TaW3 (#225), (331) surface plane by r2SCAN => surface energy 3.66 J m⁻²
In3N4Sn (#215) by r2SCAN => theoretical band gap 0.00 eV
BBe18CuSe20 (#111), temperature: 300 by PBEsol => PBEsol phonon thermal conductivity in the c direction at 300 K from the Boltzmann transport equation 26.33 W/m-K
Bi3Ir8S2Sb5Se6 (#146), gap: own, wavelength: 365, period: 100, width: 30, height: 150 by Meep, on r2SCAN with the gap of VASP's r2SCAN => WGP ER (λ = 365 nm) 48.1 dB, wire-grid polarizer transmittance at 365 nm 60 %
Cu2O3Ti (#59) by r2SCAN+U, of the electrons alone, at long wavelengths => birefringence Δn 0.209, n 2.434
O5Rb3Re (#147), (11-20) surface plane by r2SCAN => surface energy 0.19 J m⁻²
AlO3Sc (#12), (100) surface plane by r2SCAN => surface energy 0.69 J m⁻²
Al2Fe2GaTe2 (#164) by r2SCAN => density 5.39 g cm⁻³, energy relative to competing phases 94 meV atom⁻¹, cohesive energy 3.69 eV/atom, electronic density of states at the Fermi level N(EF) 0.29 per eV per atom
CaZn3O4 (Pmn21) by r2SCAN, at 0 K, by one route => spontaneous polarization 59.8 μC cm⁻²
Fe4Ga11Ge (#10), double counting: fixed, bands: r2scan, kelvin: 600 by r2SCAN+DMFT at 600 K with a fixed double counting, paramagnetic, with an assumed rate for phonons (remark: with mostly assumed scattering) => DMFT resistivity at 600 K 619 μΩ-cm
AlDy2Ir3 (#166) by linear response in r2SCAN => λe-ph 0.37
IrTe5 (#164) by r2SCAN, for the best-conducting or the mean polarisation (remark: above a zero of ε1 at 0.85 eV that is too damped to count) => lowest plasmon energy ħω_p (highest-conductivity or averaged polarization) 18.39 eV
Cu3In6SiTe13Tl (#1) by r2SCAN+rVV10 => B0 28 GPa
Ta3WN4 (P-6m2) by r2SCAN => net magnetization 0.00 μB/atom
C2HfN4 (#60) by DD-r2SCANH with spin-orbit coupling => lowest direct band-to-band transition energy minus band gap in DD-r2SCANH 0.03 eV
γ-GeMg2O4 by HSE06 => theoretical minimum direct energy gap 5.25 eV, theoretical band-gap energy (incl. SOC) 5.24 eV, density 4.39 g cm⁻³, energy relative to competing phases -14 meV atom⁻¹; vs lab value: density = 4.389 g/cm³ (spinel, single crystal, 298 K); GeMg2O4 (spinel, Fd-3m): optical gap = 5.1 eV (film, spectroscopic ellipsometry)
TaBO4 (I41/amd), temperature: 300, grain: 1000 by PBEsol => PBEsol phonon thermal conductivity in the c direction at 300 K from the Boltzmann transport equation 52.25 W/m-K
B10Ta4Ti (#65) by r2SCAN => density 10.83 g cm⁻³, energy relative to competing phases 36 meV atom⁻¹, cohesive energy 7.35 eV/atom, electronic density of states at the Fermi level N(EF) 0.27 per eV per atom
Al6HfLa4O24Sr4W (#12) by r2SCAN => density 6.56 g cm⁻³, energy relative to competing phases 37 meV atom⁻¹, cohesive energy 6.58 eV/atom
C8Cl4Mo2NO2 (#38) by PBEsol => formation enthalpy -0.62 eV/atom
Ca2CuH6Ni (#225) by r2SCAN => volume 8.9 Å^3/atom
GeNb4Ni (#97), (112) surface plane, ISPIN = 1 by r2SCAN => workfunction 4.01 eV
SbTe4 (#12), (20-3) surface plane by r2SCAN+rVV10 (remark: perhaps lowered by a distortion) => surface energy 0.24 J m⁻²
CdGaAsS (R3m) by HSE06 => volume 24.1 Å^3/atom